Calculated properties

zinc-blende GaAs (F-43m, no. 216), vacancy–Sn complex (V_{Ga}–Sn_{Ga}), μ_tot(q = -1) = 1 μB, μ_tot(q = -2) = 0 μB / DD-r²SCAN / (2-/1-) defect level above the top of the valence band 0.53 eV / (2-/1-) defect level below the bottom of the conduction band 0.81 eV
Ru growth on Ru(10-15) by thermal ALD, half-cycle A: Ru(Me-amd)2(CO)2, half-cycle B: H2, doses: 10 Pa for 2 s then 100 Pa for 10 s, with 5 s purges, Me-amd: N,N'-dimethylacetamidinate / a mean-field microkinetic model on optB88-vdW//rev-vdW-DF2 (worse than guessing on published processes) (remark: this model missed its lab check; every site acts as a step edge in the model; the precursor already loosens a ligand as it lands; the model has no sink for the precursor's carbon, so any that stays limits growth; self-limited growth, with solid C favoured; growth that counts as self-limited may still rise with the dose) / net Ru GPC at 200 °C 22 atoms/nm² / net Ru GPC at 300 °C 8.0 atoms/nm² / net Ru GPC at 400 °C 5.7 atoms/nm²
Si2N2O film on the Si(001) substrate, Si atom (bonded to 2 N at 1.74 to 1.76 Å and 2 Si at 2.29 to 2.43 Å; 1.0 Å from the defect's centre; 2.6 Å into the amorphous Si2N2O from the interface) at an N vacancy (charge -1; 3.2 Å into the amorphous Si2N2O from the interface) in a stack / PBEsol ΔSCF on HSE06 geometries (remark: atoms' shifts narrowly missed their lab check; one small model of the interface; the frozen core made Si's shifts 12% too large in test molecules; includes this model's interface dipole) / BE(Si 2p) − mean BE(Si 2p inside defect-free Si) 1.06 eV / Si 2p binding energy shift due to initial-state effects, relative to the line averaged over the silicon interior before the defect is introduced 0.20 eV / ΔBE(Si 2p), final-state term, w.r.t. mean line inside defect-free Si 0.86 eV
LiAl3 (Pm-3m, no. 221), vacancy–N complex (V_{Li}–N_{i}) / RPBE + defect scattering theory (remark: not checked against measurements) / Δρ_0/c in the dilute limit 9.29 μΩ cm per at.%
interstitial H near the interface of amorphous ZrO2 on amorphous Al2O3, 1.9 Å into the amorphous ZrO2 from interface 2, bonded to 1 O at charge +1, bonded to 2 Zr at charge -1 / HISS (remark: one site in one model; the same calculation in HSE06 missed its lab check) / +1/-1 CTL referenced to the VBM of amorphous ZrO2 4.56 eV
beta-Si3N4, O–Hf complex (O_{i}–Hf_{Si}), spin state with total moment 1 μB for defect charge -1 and 0 μB for defect charge -2, metastable form of the defect at charge -1 / HISS (remark: one charge is never the lowest (negative U); such values missed their lab check) / vertical photoluminescence energy for electron capture at charge -1 3.15 eV / E_abs for electron photoemission to the conduction band from q = -2 (vertical) 5.19 eV / vertical emission energy for radiative hole capture at charge state -2 1.44 eV / Franck-Condon photoionization energy for hole release from charge -1 3.48 eV
thermal-mode ALD Rh on Rh(111) (precursor: RhH(CO)4, co-reactant: (CH3)3CNH2), doses: 10 Pa for 2 s then 100 Pa for 10 s, with 5 s purges / a mean-field microkinetic model on rev-vdW-DF2 (worse than guessing on published processes) (remark: this model missed its lab check; the model has no sink for the precursor's carbon, so any that stays limits growth; unlimited, CVD-like growth from an endless supply of gas, with solid C favoured) / net Rh GPC at 100 °C 3.9 atoms/nm²
polar orthorhombic (Pca21) ZrO2 with Zn on 3.12% of the cation sites and compensating vacancies on 1.56% of the O sites, (111) film, -2% biaxial strain, one Zr31ZnO63 SQS, lowest-barrier unconstrained switching path found, 32 f.u. / HSE06 on r²SCAN+rVV10 geometries / calculated bandgap (at the transition state) 5.2 eV
AlTa2C (P6_3/mmc, no. 194), Bi atom occupying an Al lattice site / RPBE on r²SCAN geometries (remark: not checked against measurements; may not be converged with the cell's size) / solution energy of Bi relative to bulk Bi and bulk Al 2.13 eV
V_O near the amorphous-Al2O3/SnO(001) interface, 3-coordinated site (all Al) in amorphous Al2O3, 2.6 Å away from interface 2 / HISS (remark: one site in one model; a lower structure may be missing; the same calculation in HSE06 missed its lab check) / energy of the +2/0 transition level relative to the valence-band edge of SnO 0.29 eV
amorphous oxide with a metal composition of In:Ga:Zn = 1:1:2, O atom (bonded to 1 In and 2 Zn; 2.82 Å from the defect) at an O vacancy with one H 3.1 Å away (charge -1; as H on metal; the missing O was bonded to 1 In, 1 Ga and 2 Zn; the metals nearest to the vacant site are In at 1.7 Å, In at 2.1 Å, Zn at 2.2 Å, Ga at 2.7 Å and Zn at 3.2 Å) / HSE06 on r²SCAN geometries (remark: such values missed their lab check; a learned potential made the glass; metals trap two of the electrons, and in HSE06 such forms are almost never as stable as charge +1; includes a lasting rearrangement of the glass) / C_Q (e²qQ/h) of ¹⁷O 4.33 MHz
YAG (Al5Y3O12) (Ia-3d, no. 230), B in an interstitial position, optimal growth conditions for doping, B at -0.09 eV on a chemical-potential scale where the pure element is 0 / r²SCAN with HSE06 band edges (remark: a lower state may be missing; not checked against measurements) / E_f(q = -2, E_F = E_VBM) 17.11 eV / E_f(q = -3, E_F = E_VBM) 23.17 eV
hydroxylated α-phase Al2O3(0001) at 15.3 bridging OH per nm², reaction O-H* + Ge(OEt)4 → O-Ge(OEt)3* + EtOH (first ligand exchange), slab area 1.37 nm² per cell / r²SCAN+rVV10 / change in slab dipole per cell along the outward normal from before to after the step, once any volatile product has left 0.17 e Å
CH3C(O)OOH + SiF3(SiF3) → CH3COOH + SiF3(OSiF3) (in water), 1 M in pure H2O, no dissociation, no explicit solvent waters / ωB97M-V/SMD//B3LYP-D4 (remark: checked against only a few measurements) / ΔG at 25 °C -585.9 kJ mol⁻¹ / electronic energy of reaction -593.3 kJ mol⁻¹
a bilayer of ZrSSe (Se-Zr-S from the bottom) on ZrS2 sliding from AbC AbC to AbC BcA stacking, sites lettered from the bottom, anions in capitals, strained to a common lattice / r²SCAN+rVV10 (remark: not checked against measurements) / interlayer binding energy, AbC AbC stacking 17.32 meV/Å^2 / sliding barrier out of AbC AbC stacking 27.35 meV per unit cell / areal sliding energy barrier out of AbC AbC stacking 2.301 meV/Å^2 / sliding barrier out of AbC BcA stacking 4.01 meV per unit cell / peak interlayer shear stress out of AbC AbC stacking 440 MPa
Si(100)-(2×1) with one Si–OH and one Si–H on every dimer (same-side OH ordering along the row), reaction O-H* + O-Ti(NMe2)3* → (O)2Ti(NMe2)2* + HNMe2 (later ligand exchange; following O-H* + Ti(NMe2)4 → O-Ti(NMe2)3* + HNMe2; the grafted Ti is bonded to one O of the surface), slab area 1.18 nm² per cell / rev-vdW-DF2//r²SCAN+rVV10 (remark: not checked against measurements; may be largely strain) / reaction energy to the separated products -0.01 eV / energy of reaction to the adsorbed products, without desorption -0.45 eV / gaseous product desorption energy 0.44 eV